At the DFT (r2SCAN) level, a Ga atom (with a share of the trapped electrons; neighbours O at 1.86, 1.86 and 1.93 Å; nearest metal In at 2.65 Å; 1.8 Å from the defect) at an O vacancy (charge 0; the missing O was bonded to 2 In and 1 Ga; nearest metals Ga at 1.8 Å, In at 1.8 Å, In at 2.7 Å, Ga at 2.9 Å and Zn at 3.3 Å) in InGaZnO4 in a low-density amorphous state at 5.53 g/cm³ (remark: such values missed their lab check; a learned potential made the glass) shows a ⁷¹Ga C_Q of 11.7 MHz and an EFG tensor asymmetry of 0.53.